Computed values

VCrIr₆ intermetallic in P4/mmm, no. 123 was studied in DFT (LDA), where its volume equals 13.3 Å³/atom.
Within DFT-PBEsol, Ni5GaAs in P4/mmm is found to have a volume of 11.8 Å³/atom.
Within DFT-r2SCAN, Ca₂ZnNSb in P2₁/m, no. 11 is found to have a volume of 21.9 Å³/atom.
ZrRhAl₅ intermetallic in P4/mmm, no. 123 (-1.6% biaxial strain in the (100) plane) was studied in DFT-r2SCAN, where its volume equals 16.4 Å³/atom.
the cesium rubidium rhodium oxide Cs₂RbRhO₆ in Fm3̄m, no. 225 (-1% biaxial strain in the (001) plane) was studied in DFT-r2SCAN, where its volume equals 18.8 Å³/atom.
KAsS3 in Immm was studied in DFT-r2SCAN, where its volume equals 28.0 Å³/atom.
ordered ZnSnAs₀.₅PSb₀.₅ in P1, no. 1 was studied in PET-MAD-S 1.6 (machine-learned potential), where its volume equals 25.3 Å³/atom.
Y₂Ni₂Ga₃ intermetallic in C2/m, no. 12 was studied in DFT-PBEsol, where its volume equals 17.1 Å³/atom.